Simulation summary

Al(CH3)3 adsorbed on Al/Sc-terminated Al3Sc(111) precovered with 7.7 Br per nm², 1.16 nm² cell by RPBE//rev-vdW-DF2 (remark: the same calculation in rev-vdW-DF2 missed its lab check on clean surfaces; it binds differently on the clean surface) => change in adsorbate binding energy from the clean surface (positive = weakened, negative = strengthened) 0.41 eV
the gas-phase protolysis Al(CH3)2Cl + PH3 → Al(CH3)(PH2)Cl + CH4 by transition-state theory with Eckart tunneling on ωB97M-V//ωB97X-D3(BJ) (remark: this method missed its lab check on rates) => log10 k at 100 °C (high-pressure limit, k in cm³ molecule⁻¹ s⁻¹) -28.4, log10 k at 200 °C (high-pressure limit, k in cm³ molecule⁻¹ s⁻¹) -25.3, log10 k at 300 °C (high-pressure limit, k in cm³ molecule⁻¹ s⁻¹) -23.2, log10 k at 400 °C (high-pressure limit, k in cm³ molecule⁻¹ s⁻¹) -21.7